Computed values

Cu4AuPO4 (P-1) / r2SCAN+rVV10 / crystal density: 7.75 g cm⁻³ / energy relative to competing phases: 36 meV/atom
rhombohedral LaCrO3 / r2SCAN+U / crystal density: 6.75 g cm⁻³ / energy relative to competing phases: -125 meV/atom [experiment: LaCrO3 (Pnma): density = 6.7 g/cm³]
LaFeSi2 (No. 63) / r2SCAN / crystal density: 5.60 g cm⁻³ / energy relative to competing phases: 3 meV/atom / cohesive energy (E_coh): 5.06 eV per atom / Fermi-level density of states: 0.39 per eV per atom
Ge2TeO6 (P-31m) / r2SCAN / crystal density: 6.22 g cm⁻³ / energy relative to competing phases: 114 meV/atom / cohesive energy (E_coh): 4.46 eV per atom
NbFe4Al7 (P4/mmm) / r2SCAN / crystal density: 5.12 g cm⁻³ / energy relative to competing phases: 46 meV/atom / cohesive energy (E_coh): 4.46 eV per atom / Fermi-level density of states: 0.24 per eV per atom
Ba6In4NOF25 (No. 6) / r2SCAN / crystal density: 5.47 g cm⁻³ / energy relative to competing phases: 51 meV/atom / cohesive energy (E_coh): 4.69 eV per atom
Ti4NiBe3 (No. 229) / r2SCAN / crystal density: 4.45 g cm⁻³ / energy relative to competing phases: 52 meV/atom / cohesive energy (E_coh): 4.54 eV per atom / Fermi-level density of states: 0.29 per eV per atom
Ta5N3 (No. 29) / r2SCAN / crystal density: 15.51 g cm⁻³ / energy relative to competing phases: 62 meV/atom / cohesive energy (E_coh): 7.82 eV per atom / Fermi-level density of states: 0.35 per eV per atom
Mo9Ge (No. 11) / r2SCAN / crystal density: 10.04 g cm⁻³ / energy relative to competing phases: 50 meV/atom / cohesive energy (E_coh): 5.47 eV per atom / Fermi-level density of states: 0.45 per eV per atom
TeS2 (No. 18) / r2SCAN+rVV10 / crystal density: 3.89 g cm⁻³ / energy relative to competing phases: 50 meV/atom / cohesive energy (E_coh): 2.84 eV per atom
LiFeTaS3 (No. 156) / r2SCAN+rVV10 / crystal density: 5.78 g cm⁻³ / cohesive energy (E_coh): 5.10 eV per atom
Co3RhSi2 (No. 166) / r2SCAN / crystal density: 7.86 g cm⁻³ / energy relative to competing phases: 69 meV/atom / cohesive energy (E_coh): 5.21 eV per atom / Fermi-level density of states: 0.56 per eV per atom
Tl6Se2S (R-3) / HSE06+D3 / crystal density: 8.75 g cm⁻³ / energy relative to competing phases: 20 meV/atom
Mg2VSe4F (P63/mmc) / r2SCAN+rVV10 / crystal density: 4.07 g cm⁻³ / energy relative to competing phases: 282 meV/atom / cohesive energy (E_coh): 3.86 eV per atom / Fermi-level density of states: 0.13 per eV per atom
AlBSF4 (No. 5), no spin / r2SCAN+rVV10 / crystal density: 2.73 g cm⁻³ / cohesive energy (E_coh): 5.21 eV per atom
Zn3Sn3P4 (P-1) / r2SCAN+rVV10 / crystal density: 4.80 g cm⁻³ / energy relative to competing phases: 20 meV/atom / cohesive energy (E_coh): 3.17 eV per atom
Bi2AlO5 (P1) / r2SCAN+rVV10 / crystal density: 8.36 g cm⁻³ / energy relative to competing phases: 43 meV/atom / cohesive energy (E_coh): 4.77 eV per atom
LaMnRhO4 (No. 143) / r2SCAN+U / crystal density: 7.03 g cm⁻³ / energy relative to competing phases: 120 meV/atom
CaIr2O5 (No. 55) / r2SCAN / crystal density: 9.29 g cm⁻³ / energy relative to competing phases: 62 meV/atom / cohesive energy (E_coh): 5.30 eV per atom / Fermi-level density of states: 0.35 per eV per atom
ZrTa5C2 (No. 6) / r2SCAN / crystal density: 13.67 g cm⁻³ / energy relative to competing phases: 48 meV/atom / cohesive energy (E_coh): 8.08 eV per atom / Fermi-level density of states: 0.43 per eV per atom
K2LiTi5O12 (No. 1) / r2SCAN+U / crystal density: 3.25 g cm⁻³ / energy relative to competing phases: 73 meV/atom
MgHfAl (No. 59) / r2SCAN / crystal density: 6.35 g cm⁻³ / energy relative to competing phases: 35 meV/atom / cohesive energy (E_coh): 4.17 eV per atom / Fermi-level density of states: 0.49 per eV per atom
Pt2O2(SeO3) (No. 63) / r2SCAN+rVV10 / crystal density: 8.52 g cm⁻³ / energy relative to competing phases: 79 meV/atom / cohesive energy (E_coh): 4.26 eV per atom
CuMgGe3N5 (No. 14) / r2SCAN / crystal density: 5.20 g cm⁻³ / energy relative to competing phases: 40 meV/atom / cohesive energy (E_coh): 4.45 eV per atom